Calculated properties

HSE06 gives F on the P site in ordered InAs0.25P0.75 [P-43m] (atomically ordered alloy) a (0/2+) transition level above the valence band of 0.55 eV and a (0/2+) transition level below the conduction band of 0.60 eV. optB88-vdW//r2SCAN+rVV10 predicts that the reaction Mo(NMe2)4 → Mo(NMe2)3* + NMe2* (Mo(NMe2)4 = tetrakis(dimethylamido)molybdenum) at a full inhibitor layer of butanethiol (bound by BuSH → C4H9* + S* + ½ H2; 2.7 per nm²) on clean (110) facet of W (surface cell area 1.48 nm²) (remark: not checked against measurements; an unconfirmed saddle; the inhibitors move aside, over an unknown barrier) has an apparent barrier (transition state vs. separated reactants) of 0.24 eV, an activation energy from the adsorbed state of 1.43 eV and a ΔE_TS = E_TS(with inhibitor) − E_TS(without inhibitor), best site on each surface of 4.41 eV. r2SCAN-D4//ωB97X-D3(BJ) predicts that the electron-induced loss of a singly charged fluorine cation from gas-phase SiFI2 leaving neutral SiI2 and 2 free electrons (remark: not checked against measurements) has a minimum energy thermochemically required for the reaction at 0 K of 22.43 eV. optB88-vdW//r2SCAN+rVV10 predicts that the reaction Si-H* + GeH4 → Si-GeH3* + H2 on Si(100)-(2×1), with one H on each dimer atom (1.18 nm² cell) (remark: r2SCAN+rVV10 missed its lab check on barriers; a lower path may exist) has an activation energy from the adsorbed state of 2.21 eV and an apparent barrier (transition state vs. separated reactants) of 1.94 eV.